Q: What does r²SCAN+rVV10 on rescaled r²SCAN geometries give for the V_Si–H complex in Ni2Si [#62] (H adjacent to 5 Ni, relative to the defect-free crystal and gas-phase H2, pure Si as reservoir for the removed Si) (remark: not checked against measurements)?
A: The solution energy without ZPE correction is 1.96 eV and the ZPE-corrected solution energy (ZPE from r2SCAN) is 1.96 eV.

Q: What does r²SCAN+rVV10 give for the reaction [C8H11O2Si]* + Ru(tmm)(CO)3 → [C8H11O2Si]Ru(tmm)(CO)2* + CO (Ru(tmm)(CO)3 = tricarbonyl(trimethylenemethane)ruthenium) at a full inhibitor layer of trimethoxy(phenyl)silane (bound by SiPh(OMe)3 + H* → SiC8H11O2* + CH4O; 2.1 per nm²) on amorphous SiO2 with 4.1 OH per nm² (1.45 nm² cell) (remark: not checked against measurements; one patch of a glass that a learned potential made; the slab has a lower form)?
A: The reaction energy to the adsorbed products, relative to the separated reactants is 0.93 eV and the overall reaction energy, separated reactants to separated products is 1.02 eV.